DFT results

## LaPd₂Ga₃ in P6/mmm, #191
DFT-r2SCAN results
ε_1 at 633 nm: -8.7
ε_2 at 633 nm: 15

## CoIrZnGa in F-43m
DFT-r2SCAN results
L*: 82
a*: -1
CIELAB yellow-blue coordinate b*: 9
chroma C*: 9